With GGA-PBEsol, we obtain for intermetallic PdHg [No. 194] a fully quasi-harmonic average linear thermal expansivity at 300 K using the PBEsol functional of 19.9 10⁻⁶/K and a fraction of the positive contribution to thermal expansion canceled by modes with negative Grüneisen parameters at 300 K (PBEsol) of 0.00 %. Calculations on TlRaO3 (thallium radium oxide) [No. 221] with GGA-PBEsol yield a fully quasi-harmonic average linear thermal expansivity at 300 K using the PBEsol functional of 36.1 10⁻⁶/K and a fraction of the positive contribution to thermal expansion canceled by modes with negative Grüneisen parameters at 300 K (PBEsol) of 0.00 %.